adsorbate-free Ru(0001), surface Ru atom (bonded to 9 Ru, and to N of the adsorbate; 0.1 Å above the adsorbate-free surface's top heavy atom; one of 4 alike) beside intact adsorbed W(NtBu)2(NMe2)2, 0.63 nm⁻² coverage | r2SCAN on r2SCAN+rVV10 geometries (remark: partly dissociated, with a bond stretched by over 18%; at best metastable, as a reacted form is lower) | ground-state q_Bader(Ru) 0.16 e | final-state Bader charge of Ru, including the core-hole charge -0.14 e | spread of the Ru 3d5/2 initial-state shifts across like atoms (highest minus lowest) 0.10 eV